Computed values

orthorhombic silver(I) sulfate, neutral oxygen vacancy (V_O), O-rich conditions / r2SCAN / formation energy without structural relaxation: 3.01 eV / change in total magnetization: 0.0 μB
ErPt2Si2 (I4/mmm), (101) surface, ending in Er over Pt / r2SCAN / work function Φ: 2.68 eV
Sr3InRhO6 (R-3c), Li on Sr's site, in the growth that favours it most / r2SCAN with HSE06 band edges (remark: further charges may be stable) / midgap formation energy: 0.55 eV
Zn4SeS3 (P-43m), (100) surface, ending in half a plane of Zn over 2 S, from the bulk band edges / r2SCAN / CBM depth below vacuum: 3.39 eV
orthorhombic KTm₂Cu₃Se₅ (Cmcm, orthorhombic), neutral copper vacancy (V_Cu), at (0, 0.42, 0.53), Wyckoff 8f, μ_Cu at the Cu-rich limit / r2SCAN / formation energy without structural relaxation: 0.21 eV
rhombohedral indium sesquioxide / r2SCAN / energy above the convex hull: 21 meV/atom / E_coh: 4.49 eV/atom / theoretical density: 7.23 g/cc [measured: density 7.3115 g/cm³ (α, corundum); In2O3 (Ia-3): cohesive energy 4.46 eV per atom (heats of formation)]
cubic VRuAs (F4̄3m, cubic), carbon substituting for arsenic (C_As), growth conditions giving the lowest defect formation energy / r2SCAN with HSE06 band edges (remark: further charges may be stable) / midgap formation energy: 4.57 eV
tetragonal Y₂Pt₂In (P4/mbm, tetragonal), (1 1 0) surface plane, outermost layer half a plane of In, subsurface Y / r2SCAN / average surface stress (fxx + fyy)/2 (positive in tension): 1.0 N/m
orthorhombic Gd₂Ni₂In (Cmmm, orthorhombic), (0 1 0) surface plane, outermost layer In, subsurface Gd / r2SCAN / work function Φ: 4.18 eV
Ga3AlSb4 (P-43m), C on Sb's site / HSE06 / charge-state transition level (0/-) referenced to the VBM: 0.02 eV / charge-state transition level (0/-) under the CBM: 1.04 eV
cubic lead diselenide (PbSe₂) (Pa3̄, cubic), chlorine substituting for selenium (Cl_Se), growth conditions giving the lowest defect formation energy / r2SCAN+rVV10 with HSE06 band edges / E_f(q = -1, EF = E_VBM): 0.07 eV
tetragonal AgZnVO₄ (I4̄, tetragonal), strontium substituting for silver (Sr_Ag) / HSE06 (remark: further charges may be stable) / charge-state transition level (+/0) referenced to the VBM: 2.77 eV / charge-state transition level (+/0) under the CBM: 0.99 eV
CaV0.5Ti0.5O3 (Pnma), random alloy / r2SCAN+U / formation enthalpy: -3.20 eV/atom
hexagonal La₃AgSiS₇ (P6₃, hexagonal), silicon-on-sulfur antisite (Si_S), on the 6c site with fractional coordinates (0.09, 0.26, 0.52) / r2SCAN with HSE06 band edges (remark: further charges may be stable) / charge-state transition level (-/2-) referenced to the VBM: 2.38 eV / charge-state transition level (-/2-) under the CBM: 0.42 eV
monoclinic HfO2 (P21/c), interstitial Ta / r2SCAN with HSE06 band edges / charge-state transition level (5+/4+) referenced to the VBM: 2.14 eV / charge-state transition level (5+/4+) under the CBM: 3.55 eV / charge-state transition level (4+/3+) referenced to the VBM: 2.96 eV / charge-state transition level (4+/3+) under the CBM: 2.72 eV / charge-state transition level (3+/2+) referenced to the VBM: 3.23 eV / charge-state transition level (3+/2+) under the CBM: 2.45 eV
rhombohedral ordered Ga₁.₅Al₀.₅O₃ (R3̄, rhombohedral), (0001) surface plane, outermost layer Ga, subsurface 3 O and Al / r2SCAN / surface energy per unit area: 1.14 J/m²
PrCuSn2 (Cmcm), (131) surface, ending in Cu over Sn / r2SCAN / outward relaxation of surface Cu atoms relative to the slab center: -0.53 Å
rhombohedral Ba₂LaSbO₆ (R3̄, rhombohedral), lanthanum-on-barium antisite (La_Ba) / r2SCAN with HSE06 band edges (remark: further charges may be stable) / charge-state transition level (+/-) referenced to the VBM: 4.38 eV / charge-state transition level (+/-) under the CBM: 1.48 eV
orthorhombic ordered Mg₀.₂₅Cd₀.₅Zn₀.₂₅O (Imma, orthorhombic), fluorine substituting for oxygen (F_O), 8h site at (0, 0.02, 0.26) / HSE06 (remark: further charges may be stable) / charge-state transition level (+/0) referenced to the VBM: 1.92 eV / charge-state transition level (+/0) under the CBM: 0.00 eV
monoclinic Ba₂Bi₂O₅ (P2₁/c, monoclinic), lead substituting for bismuth (Pb_Bi) / r2SCAN with HSE06 band edges / charge-state transition level (+/-) referenced to the VBM: 0.96 eV / charge-state transition level (+/-) under the CBM: 1.98 eV
tetragonal PbSnTe₂ (P4/mmm, tetragonal), tin diffusion via vacancies, ion charge: 2, path: the easiest / HSE06 on a learned potential's paths / diffusion barrier: 1.35 eV
orthorhombic K₂MnS₂ (Ibam, orthorhombic), (1 1 0) surface plane, outermost layer K, subsurface S / r2SCAN+rVV10 / surface energy per unit area: 0.40 J/m²
BaSr2ZnO4 (Cmcm), (001) surface, ending in half a plane of BaZnO over O, from the bulk band edges / r2SCAN / IP: 4.35 eV
tetragonal Mg₂CrIr₅B₂ (P4/mbm, tetragonal), (0 0 1) surface plane, outermost layer Mg₂CrB₂, subsurface 5 Ir / r2SCAN / work function Φ: 3.32 eV
tetragonal pentavanadium trisilicide, (1 0 0) surface plane, outermost layer V, subsurface Si / r2SCAN / surface energy per unit area: 2.75 J/m²
triclinic Sn₂(SO₄)₃ (P1̄, triclinic), self-localized hole / r2SCAN+rVV10 / E_trap: 1.07 eV / level energy relative to the VBM (E − E_VBM): 2.51 eV / lattice distortion energy: 1.44 eV / barrier height for site-to-site hopping: 0.48 eV
zinc-blende Si₀.₅Ge₀.₅ (F4̄3m, cubic), phosphorus substituting for silicon (P_Si), chemically ordered alloy / HSE06 (remark: P_Si(+1) can rearrange into a lower defect) / net magnetic moment of the defect with charge +1: 0 μB
alpha-quartz silicon dioxide, zirconium substituting for silicon complexed with the lithium interstitial (Zr_Si–Liᵢ) / HSE06 / pair binding energy for p-type limit, EF = Ev (isolated defects minus complex): 0.13 eV / pair binding energy for EF = Ev + Eg/2 (isolated defects minus complex): 0.13 eV / pair binding energy for neutral defects (isolated defects minus complex): 1.41 eV
orthorhombic thallium trifluoride (TlF₃) (Pnma, orthorhombic), (0 3 1) surface plane, outermost layer 0.5 F (out of 2 F), subsurface half a plane of F, 0.5 F (out of 2 F), half a plane of Tl, half a plane of Tl, 1.5 F (out of 2 F), half a plane of F, F, 1.5 F (out of 2 F) and Tl / r2SCAN / theoretical forbidden gap width at the crystal surface: 1.33 eV
tetragonal PrAuSb₂ (P4/nmm, tetragonal), (1 0 0) surface plane, outermost layer PrAuSb₂, subsurface PrAuSb₂ / r2SCAN+rVV10 / surface energy per unit area: 1.02 J/m²
CaF2-type nickel disilicide, Mo as a dilute alloying solute / r2SCAN (remark: it replaces Ni; with a chemical potential of -1.05 eV for the replaced atom) / dissolution energy from the elemental solute: 0.44 eV
cubic calcium difluoride, hydrogen interstitial (Hᵢ), growth conditions giving the lowest defect formation energy / r2SCAN with HSE06 band edges / E_f(q = +1, EF = E_VBM): -2.76 eV / E_f(q = 0, EF = E_VBM): 3.21 eV / E_f(q = -1, EF = E_VBM): 8.95 eV